Calculated properties

hydroxylated α-Al2O3(0001), with 15.3 bridging OH per nm², reaction O-H* + AlMe2(OiPr) → O-AlMe2* + iPrOH (first ligand exchange), 1.37 nm² cell by r2SCAN+rVV10 (remark: charges from the smooth valence density) => Bader charge Q_B (reacting Al, TS) 2.38 e
α-cristobalite SiO2(101) with 4.9 single silanols per nm², reaction O-H* + AlHMe2 → O-AlMe2* + H2 (first ligand exchange), 1.63 nm² cell by r2SCAN+rVV10 (remark: charges from the smooth valence density) => Bader charge Q_B (reacting Al, TS) 2.31 e
clean (10-10) facet of AlN, etch step *AlCl2 + HCl(g) → *AlCl2-Cl + H (on 1 N) (HCl splitting its H-Cl bond; once the site has reacted with 2 HCl), 0.93 nm² cell by r2SCAN+rVV10 (remark: the reference surface relaxed to a lower form; the saddle covers only a later part of the step; the site starts with other ligands than the equation's; charges from the smooth valence density) => net atomic charge of the reacting Al in the TS from Bader analysis 2.40 e, net atomic charge of the reacting N in the TS from Bader analysis -2.04 e, net atomic charge of the reacting Cl in the TS from Bader analysis -0.83 e, net atomic charge of the reacting H in the TS from Bader analysis 0.42 e